{"compound": "YPdNiIn", "space_group": "F-43m", "system": "(110) surface, 7.0 Å film", "method": "HSE06 hybrid DFT", "remark": "doubtful: it includes the strain energy of another functional's geometry", "γ_surf [J/m2]": 1.09}
{"compound": "Cd3ZnTe4", "space_group": "Pmc21", "system": "(010) surface, 15.6 Å film", "method": "bond-order (force field)", "γ_surf [J/m2]": 0.50}